DFT results

GGA-PBEsol gives neutral nickel on the zirconium site in Zr2NiAsP (P63/mmc) (30-atom cell, from the pure elements) an energy of formation of 3.22 eV. optB88-vdW predicts that a neutral nitrogen vacancy in Ba2IrAgN (P4/mmm) (30-atom cell, from the pure elements) (remark: doubtful: it includes the strain energy of another functional's geometry) has an energy of formation of 3.95 eV. r²SCAN predicts that a neutral sulfur vacancy (site 3 of 5) in Hf5S5Se3Te2 (Cm) (30-atom cell, from the pure elements) (remark: doubtful: it includes the strain energy of another functional's geometry) has an energy of formation of 4.51 eV. HSE06 gives a neutral aluminum vacancy (site 1 of 2) in Nb12Al3Sn (Pmmm) (32-atom cell, from the pure elements) (remark: doubtful: it includes the strain energy of another functional's geometry) an energy of formation of 4.39 eV. r2SCAN+D3(BJ)-ATM predicts that neutral tantalum on the vanadium site (site 1 of 2) in TiTaV2O6 (R3) (40-atom cell, from the pure elements) (remark: doubtful) has an energy of formation of 1.47 eV. AM05 predicts that neutral arsenic on the sulfur site in LaAsS (Pnma) (48-atom cell, from the pure elements) (remark: doubtful: it includes the strain energy of another functional's geometry) has an energy of formation of 2.78 eV. r2SCAN+D3(BJ) gives a neutral Ga-on-In antisite in InGaSe3 (C2/m) (30-atom cell, from the pure elements) an energy of formation of 0.33 eV. r2SCAN+rVV10 predicts that a neutral molybdenum vacancy (site 2 of 3) in Mo7Ag (P4/mmm) (32-atom cell, Mo-rich) has an energy of formation of 3.16 eV. r2SCAN+D3(BJ)-ATM predicts that the neutral hydrogen interstitial in Sc4O5 (I4/m) (36-atom cell, Sc-rich) (remark: doubtful: it includes the strain energy of another functional's geometry) has an energy of formation of 0.89 eV. PET-OMat-S (machine-learned potential) gives a neutral S-on-Mo antisite (site 2 of 3) in TiMo3S5Se3 (Cm) (24-atom cell, from the pure elements) (remark: doubtful: it includes the strain energy of another functional's geometry) an energy of formation of 5.77 eV. r2SCAN+D3(BJ) gives neutral gallium on the arsenic site (site 1 of 4) in Ga6AlAs4Sb3 (Cm) (42-atom cell, from the pure elements) (remark: doubtful: it includes the strain energy of another functional's geometry) an energy of formation of 1.98 eV. MACE-MPA-0 (machine-learned potential) gives a neutral zinc vacancy (site 1 of 3) in Sc4IrZn3 (P4/mmm) (32-atom cell, from the pure elements) an energy of formation of 1.29 eV.